Simulation summary

Hf₀.₅Zr₀.₅O₂ with the monoclinic P21/c structure and dual cation substitution by La (6.25%) and Ta (6.25%) (+2% biaxial strain relative to the polar phase's (001) plane, lowest-energy orientation for this phase, one Hf₁₄Zr₁₄La₂Ta₂O₆₄ SQS cell) was studied in LDA (remark: not checked against measurements), where its computed VBM–CBM gap (counting any defect levels) equals 3.5 eV. Within LDA, layered hexagonal (held flat) GaN with Zn on 16.7% of the cation sites and Zr on 16.7% of the cation sites (clamped to the wurtzite phase's (0001) plane at 0% biaxial strain, one quasi-random Ga32Zn8Zr8N48 cell) (remark: the same calculation in HSE06 missed its lab check) is found to have a computed VBM–CBM gap (counting any defect levels) of 1.6 eV.